Simulation summary

We ran LAK on r2SCAN geometries on a Ga atom (bonded to 4 O; to 5 O without the defect; 2.21 Å from the defect) at an O vacancy holding one H (charge -1; as H on metal; the missing O was bonded to 3 Ga; nearest metals Ga at 1.9 Å, Ga at 2.0 Å, Ga at 2.2 Å, Ga at 3.0 Å and Ga at 3.2 Å) in a-Ga₂O₃ (remark: such values missed their lab check; a learned potential made the glass; metals trap two of the electrons) and found that its quadrupole coupling C_Q of ⁷¹Ga is 24.2 MHz.